DFT results

Compound  Space group  System  Method  Remark  Result
ScSbRu2O6  C2/m, monoclinic  -  r2SCAN  -  electronic density of states near the Fermi level (within about 0.2 eV) 0.557 states/eV per atom
YWO4  Cmmm  +1.5% biaxial strain in the (010) plane  TASK  -  electronic density of states near the Fermi level (within about 0.2 eV) 0.404 states/eV per atom
D022 niobium trialuminide  -  -  PBEsol  -  electronic density of states near the Fermi level (within about 0.2 eV) 0.157 states/eV per atom; Fermi velocity averaged over the Fermi surface 2.952 10⁵ m/s
Co4CuAl5  P4/mmm  -  optB86b-vdW  -  electronic density of states near the Fermi level (within about 0.2 eV) 0.412 states/eV per atom
rutile-type ruthenia  -  strained +4.5% in shear between [100] and [001]  OFR2  -  electronic density of states near the Fermi level (within about 0.2 eV) 0.555 states/eV per atom; strain energy per atom 7.442 meV atom⁻¹; τ 5.132 GPa
Co7Ti  Fm-3m, cubic  -2.25% (001) biaxial strain  r2SCAN  doubtful  electronic density of states near the Fermi level (within about 0.2 eV) 0.689 states/eV per atom; spin polarisation in the vicinity of the Fermi level -75.93 %; largest atomic spin magnetic moment 2.079 μB
In2AlN2P  P3m1, trigonal  -  LDA  -  electronic density of states near the Fermi level (within about 0.2 eV) 0.120 states/eV per atom
NbRbCs2OF5  I4mm, tetragonal  +2% (100) biaxial strain  LDA  -  electronic density of states near the Fermi level (within about 0.2 eV) 0.540 states/eV per atom; strain energy per atom 2.874 meV atom⁻¹; half-trace of the in-plane stress tensor (compression negative) 1.115 GPa
CaAg2Sn2  I4/mmm  -  PBEsol  -  electronic density of states near the Fermi level (within about 0.2 eV) 0.358 states/eV per atom
Ta2Ru  C2/m  -2.4% uniaxial strain along [100]  PBEsol  -  electronic density of states near the Fermi level (within about 0.2 eV) 0.709 states/eV per atom; strain energy per atom 6.351 meV atom⁻¹; uniaxial stress (tension positive) -5.401 GPa
CuPd  R-3m, rhombohedral  -  PBEsol  -  electronic density of states near the Fermi level (within about 0.2 eV) 0.477 states/eV per atom; Fermi velocity averaged over the Fermi surface 6.303 10⁵ m/s; E − E(CsCl-type) 25.18 meV atom⁻¹
ZnIr2Sc2  Immm, orthorhombic  at the lattice parameters of Sc2Co2Zn  LDA  -  electronic density of states near the Fermi level (within about 0.2 eV) 0.573 states/eV per atom